First-principles data

DFT-PBEsol predicts that the band of the bend of OH bonded to two Al (the highest in wavenumber of 3 such; one mode per cell) at the reacting site after the step O-H* + SiPh(OMe)3 → O-SiPh(OMe)2* + MeOH on hydroxylated α-Al2O3(0001) slab bearing 15.3 bridging OH per square nanometer of surface (lateral cell size 1.4 nm²) (remark: such values missed their lab check in r2SCAN+rVV10; the product may have lower forms) has a harmonic wavenumber of 992 cm-1.

r2SCAN+rVV10 predicts that the band of the symmetric Si-N stretch of N bonded to Hf and two Si (mixed with the Si-N stretch of NH bonded to Hf and Si; one mode per cell) at the reacting site after the step N-H* + N-Hf(NH2)3* → (N)2Hf(NH2)2* + NH3 (earlier: HfCl4 binds at N-H and loses Cl as HCl, then NH3 replaces the grafted group's Cl with NH2, releasing HCl (three times)) on β-Si3N4(0001) with 6.0 NH2/nm² and 6.0 NH/nm² (lateral cell size 1.5 nm²) (remark: such values missed their lab check in r2SCAN+rVV10; the product may have lower forms) has a harmonic wavenumber of 825 cm-1.

DFT-PBEsol predicts that the band of the bend of OH bonded to two Zn (mixed with the bend of OH bonded to Ga; bend of OH bonded to Al and In; the higher in wavenumber of 2 such; one mode per cell) at the reacting site before the step O-H* + O-AlCl2* → (O)2AlCl* + HCl (earlier: AlCl3 monomer binds at O-H and loses Cl as HCl) on amorphous InGaZnO4 with 6.9 OH/nm² (lateral cell size 1.2 nm²) (remark: such values missed their lab check in r2SCAN+rVV10; one small patch, and a learned potential made the glass; other bonds also changed, which the equation doesn't show) has a harmonic wavenumber of 894 cm-1.

DFT-r2SCAN gives a defect pair of oxygen replacing sulfur and fluorine replacing sulfur (OS–FS) in molybdenite (moly disulfide) (space group P63/mmc) (2H polytype, at the measured lattice, charge 0, Cs symmetry, local vibrational mode: the 2nd highest of 4) a harmonic wavenumber of 512 cm-1 and a harmonic wavenumber (¹⁸O in place of ¹⁶O at the defect's O) of 487 cm-1.

r2SCAN+rVV10 predicts that a loss peak (mostly the bend of OH bonded to Hf and Si) in the infrared difference spectrum (after less before, reacting groups only, field normal to the surface, 20 cm-1 line width) of the step O-HfCl3* + Me2NNH2 → O-HfCl2(NHNMe2)* + HCl (earlier: HfCl4 binds at O-H and loses Cl as HCl) on α-cristobalite SiO2(101) with 4.9 single silanols per nm² (1.6 nm² cell) (remark: such values missed their lab check in r2SCAN+rVV10; the product may have lower forms) has a harmonic wavenumber of 1136 cm-1.

r2SCAN+rVV10 gives the band of the Si-O stretch of O bonded to Hf and Si (one mode per cell) at the reacting site after the step O-H* + SiCl4 → O-SiCl3* + HCl on hydroxylated monoclinic HfO2(-111), with 2.3 terminal OH and 2.3 bridging OH per nm² (1.3 nm² cell) (remark: such values missed their lab check in r2SCAN+rVV10; the product may have lower forms) a harmonic wavenumber of 911 cm-1 and a harmonic wavenumber with D in place of H of 908 cm-1.

r2SCAN+rVV10 predicts that a gain peak (mostly the scissor of CH2 bonded to C and N) in the infrared difference spectrum (after less before, reacting groups only, field normal to the surface, 20 cm-1 line width) of the step N-H* + Hf(NEtMe)4 → N-Hf(NEtMe)3* + HNEtMe on fully passivated Si(100)-2×1 with one NH2 on each dimer atom along one side of the row and one H on each along the other (lateral cell size 1.2 nm²) (remark: the product may have lower forms) has a harmonic wavenumber of 1465 cm-1.

DFT-PBEsol gives the band of the bend of CH bonded to two C and Pt (mixed with the C-C stretch of CH bonded to two C and Pt; the 3rd highest in wavenumber of 6 such; one mode per cell) at the reacting site after the step Pt(MeCp)Me3 → C9H15Pt* + H* (Pt(MeCp)Me3 dissociates at a C-H bond of the ring's methyl) on Ir(111) with fcc-site O at one-quarter-monolayer coverage in a (2×2) arrangement (lateral cell size 1.0 nm²) (remark: such values missed their lab check in r2SCAN+rVV10; the product may have lower forms) a harmonic wavenumber of 1056 cm-1.

r2SCAN+rVV10 predicts that the band of the symmetric N-C stretch of CH3 bonded to N (one mode per cell) at the reacting site after the step SiMe3(NMe2) → SiMe3* + NMe2* on bare Ge(100), with buckled dimers (p(2×2)) (1.3 nm² cell) (remark: the product may have lower forms) has a harmonic wavenumber of 955 cm-1 and a harmonic wavenumber with D in place of H of 827 cm-1.

RPBE at r2SCAN's lattice predicts that a defect pair of titanium replacing gallium and silicon replacing gallium (TiGa–SiGa) in β-gallium sesquioxide (space group C2/m) (charge +1, at a 4-fold site of Ga and a 6-fold site of Ga, Cs symmetry, local vibrational mode: the 3rd highest of 4) (remark: its lab check passed, but had no case like this) has a harmonic wavenumber of 845 cm-1.

DFT-r2SCAN predicts that a defect pair of silicon replacing indium and magnesium replacing indium (SiIn–MgIn) in cubic indium monophosphide (space group F-43m) (charge 0, Cs symmetry, local vibrational mode: the 10th highest of 12 found about its light atoms, in a phonon gap) (remark: its lab check passed, but had no case like this; further local modes may be missing) has a harmonic wavenumber of 209 cm-1, a harmonic wavenumber (³⁰Si in place of ²⁸Si at the defect's Si) of 208 cm-1 and a harmonic wavenumber (²⁶Mg in place of ²⁴Mg at the defect's Mg) of 209 cm-1.

DFT-PBEsol gives the band of the C-O stretch of CO bonded to Ru (one mode per cell) at the reacting site after the step CoCp(CO)2 → Co(C5H5)(CO)* + CO* on bare ruthenium (0001) substrate (lateral cell size 1.0 nm²) (remark: such values missed their lab check in r2SCAN+rVV10; the product may have lower forms) a harmonic wavenumber of 1962 cm-1.

DFT-r2SCAN gives B on Ga's site next to interstitial N in wurtzite GaN (space group P63mc) (charge +3, Cs symmetry, local vibrational mode: the 9th highest of 13, mostly of atoms other than the defect's N and B, in a phonon gap) (remark: its lab check passed, but had no case like this) a harmonic wavenumber of 449 cm-1 and a harmonic wavenumber (¹⁵N in place of ¹⁴N at the defect's N) of 448 cm-1.

DFT-PBEsol gives the band of the Si-O stretch of O bonded to Hf and Si (mixed with the Si-O stretch of OH bonded to Si; one mode per cell) at the reacting site after the step O-H* + HfCl4 → O-HfCl3* + HCl on fully OH-covered Si-face 4H-SiC(0001) surface (one OH on each surface Si) (lateral cell size 1.0 nm²) (remark: an idealized termination; the product may have lower forms) a harmonic wavenumber of 966 cm-1.